DFT results

Within LDA, MgVF6 in P4/mmm (P4/mmm order with 67% unlike pairs) (remark: doubtful: it includes the strain energy of another functional's geometry) is found to have an energy relative to the Fm-3m order of 40.22 meV/atom. Within SCAN+rVV10, NbWPtCu in Pmm2 (at 8 GPa) is found to have a calculated band gap of 0.00 eV.